First-principles data

[r2SCAN+D3(BJ)] Hf2Zr2NbS10 (P3m1, trigonal), neutral Hf vacancy defect (VHf) (site 2 of 2), 45-atom host supercell: mean outward shift of the defect site's first shell of neighbours = -0.246 Å, largest shift of a host atom = 1.003 Å
[DFT-r2SCAN] Mn4AuSiC2 (P-6m2, hexagonal), neutral Si-on-Mn antisite (SiMn) (site 1 of 2), 32-atom host supercell: mean outward shift of the defect site's first shell of neighbours = -0.023 Å, largest shift of a host atom = 0.089 Å
[DFT-r2SCAN] CoCuAl (P3m1, trigonal), neutral Cu vacancy defect (VCu), 27-atom host supercell: mean outward shift of the defect site's first shell of neighbours = -0.014 Å, largest shift of a host atom = 0.031 Å
[DFT-r2SCAN] Ti4CuGaN2 (P-6m2, hexagonal), neutral Ga-on-N antisite (GaN), 32-atom host supercell: mean outward shift of the defect site's first shell of neighbours = 0.221 Å, largest shift of a host atom = 0.248 Å
[r2SCAN+D3(BJ)] Y2I3 (C2/m, monoclinic), neutral Y vacancy defect (VY) (9-fold site), 30-atom host supercell: mean outward shift of the defect site's first shell of neighbours = -0.003 Å, largest shift of a host atom = 0.101 Å
[DFT-r2SCAN] Ba3CaMg (Cmcm, orthorhombic), neutral Mg vacancy defect (VMg), 30-atom host supercell: mean outward shift of the defect site's first shell of neighbours = 0.083 Å, largest shift of a host atom = 0.708 Å
[DFT-PBEsol] Fe3Co2Pt3Ni4 (Pm), neutral Fe-on-Co antisite (next to 4 Fe, 5 Ni and 3 Pt), 24-atom cell: mean outward shift of the defect site's first shell of neighbours = 0.009 Å, largest shift of a host atom = 0.036 Å
[DFT-r2SCAN] LaY2AlC (P4/mmm), neutral C vacancy, 40-atom cell: mean outward shift of the defect site's first shell of neighbours = 0.075 Å, largest shift of a host atom = 0.081 Å
[DFT-r2SCAN] InAl3B2P6 (P3m1, trigonal), neutral B vacancy defect (VB) (site 1 of 2), 36-atom host supercell: mean outward shift of the defect site's first shell of neighbours = 0.333 Å, largest shift of a host atom = 0.470 Å
[DFT-r2SCAN] Ta3Nb2C2N3 (P3m1, trigonal), neutral C-on-N antisite (CN) (next to 6 Nb), 40-atom host supercell: mean outward shift of the defect site's first shell of neighbours = -0.006 Å, largest shift of a host atom = 0.015 Å
[r2SCAN+rVV10] Ta2W2S3Se5 (P3m1, trigonal), neutral W vacancy defect (VW) (site 2 of 2), 48-atom host supercell: mean outward shift of the defect site's first shell of neighbours = 0.036 Å, largest shift of a host atom = 0.133 Å
[r2SCAN+D3(BJ)] In7GaSe6S2 (P1, triclinic), neutral Ga-on-In antisite (GaIn) (site 6 of 7), 32-atom host supercell: mean outward shift of the defect site's first shell of neighbours = -0.155 Å, largest shift of a host atom = 0.164 Å